{"compound": "rhombohedral Al2O3(01-12)/NiSi3P4(102) interface", "method": "r2SCAN+rVV10 with HSE06 band edges", "valence-band offset (Al2O3 minus NiSi3P4) [eV]": -4.68, "conduction-band offset (Al2O3 minus NiSi3P4) [eV]": 2.60}
{"compound": "Ti4O5(001)/NbAs2(20-1) interface", "method": "r2SCAN+rVV10", "interface separation energy [J/m2]": 1.97, "shortest film–substrate distance [Å]": 2.51, "ΔΦ (Ti4O5 relative to NbAs2) [eV]": -3.02}